When Pd on Al's site in wurtzite AlN [P63mc] (charge -2, spin 1/2, about Cs symmetry, nucleus: N with 3 Al at 1.79 to 1.82 Å and 1 Pd at 2.20 Å, 2.2 Å from the atom with the most spin, mean of 2 alike) is calculated with DD-PBE0 on HSE06 geometries, the isotropic part of the nitrogen-14 hyperfine tensor is 3.78 MHz, the dipolar hyperfine coupling T of ¹⁴N (A∥ = A_iso + 2T) is 2.70 MHz, the CQ(¹⁴N) is 0.94 MHz and the Voronoi spin population of the atom is 0.049 electrons.